DFT results

Task: estimate the r²SCAN result for an interstitial Cl atom (Cl$_{i}$) in copper dialuminide [I4/mcm] (HCl/H$_{2}$ atmosphere at 1 bar per gas, in the absence of compound formation) (remark: not checked against measurements).
Answer: common logarithm of the equilibrium Cl-to-host atom ratio in solid solution at 100 °C -34.8, common logarithm of the equilibrium Cl-to-host atom ratio in solid solution at 400 °C -21.7 and common logarithm of the equilibrium Cl-to-host atom ratio in solid solution at 800 °C -15.5

Task: estimate the r2SCAN on rescaled RPBE geometries result for an interstitial Cl atom (Cl$_{i}$) in nickel [Fm$\bar{3}$m] (ferromagnetic state, in equilibrium with 1 bar HCl and 1 bar H$_{2}$, in the absence of compound formation) (remark: not checked against measurements; this functional tends to overestimate metals' moments).
Answer: common logarithm of the equilibrium Cl-to-host atom ratio in solid solution at 100 °C -87.1, common logarithm of the equilibrium Cl-to-host atom ratio in solid solution at 400 °C -50.7 and common logarithm of the equilibrium Cl-to-host atom ratio in solid solution at 800 °C -33.7

Task: estimate the PBEsol on rescaled r2SCAN geometries result for an interstitial Cl atom (Cl$_{i}$) in Mo$_{3}$Al [Pm$\bar{3}$n] (at 1 bar Cl$_{2}$, assuming no compound formation) (remark: not checked against measurements).
Answer: common logarithm of the equilibrium Cl-to-host atom ratio in solid solution at 100 °C -86.4, common logarithm of the equilibrium Cl-to-host atom ratio in solid solution at 400 °C -50.1 and common logarithm of the equilibrium Cl-to-host atom ratio in solid solution at 800 °C -33.2

Q: What does PBEsol on rescaled r2SCAN geometries give for an interstitial Cl atom (Cl$_{i}$) in ditantalum nitride [P$\bar{3}$1m] (host N forced off its site and replaced there by Cl, exposed to 1 bar HCl + 1 bar H$_{2}$, compound formation suppressed) (remark: not checked against measurements; the lowest interstitial has a host atom off its site, which may take a high barrier to reach)?
A: The common logarithm of the equilibrium Cl-to-host atom ratio in solid solution at 100 °C is -85.0, the common logarithm of the equilibrium Cl-to-host atom ratio in solid solution at 400 °C is -49.7 and the common logarithm of the equilibrium Cl-to-host atom ratio in solid solution at 800 °C is -33.2.

Q: What does RPBE on rescaled r2SCAN geometries give for interstitial Cl in ZrN [Fm-3m] (Cl takes a site of N and pushes that atom out, under 1 bar each of HCl and H2, if no compound forms) (remark: not checked against measurements; the small cell strains the interstitial, raising its energy)?
A: The common logarithm of the equilibrium Cl-to-host atom ratio in solid solution at 100 °C is -106.9, the common logarithm of the equilibrium Cl-to-host atom ratio in solid solution at 400 °C is -61.4 and the common logarithm of the equilibrium Cl-to-host atom ratio in solid solution at 800 °C is -40.2.

Q: What does r²SCAN give for Cl trapped at a vacancy in molybdenum [Im$\bar{3}$m] (equilibrated vacancies, P_HCl = P_H$_{2}$ = 1 bar, provided no compound phase forms) (remark: not checked against measurements)?
A: The common logarithm of the equilibrium Cl-to-host atom ratio in solid solution at 100 °C is -60.1, the common logarithm of the equilibrium Cl-to-host atom ratio in solid solution at 400 °C is -35.1 and the common logarithm of the equilibrium Cl-to-host atom ratio in solid solution at 800 °C is -23.4.